{"formula": "m-hafnium dioxide", "case": "(N_{O}–H_{i}) defect complex, O site, CN = 3 (Hf), d_avg = 2.08 Å, M = 1 μB (q = +1), 0 μB (q = 0)", "xc": "HISS", "remark": "one charge is never the lowest (negative U); the host also self-traps holes; such barriers missed their lab check, and real ones can be far lower", "classical hole capture barrier at charge 0 from the configuration coordinate diagram [eV]": 0.04, "Marcus barrier height for hole trapping at the defect with charge 0 [eV]": 0.02}